DFT results

Q: What does mBJ give for monoclinic Cu2Al2S3Te (space group #5)?
A: The hole mass (harmonic mean over directions) is 0.814 m_e.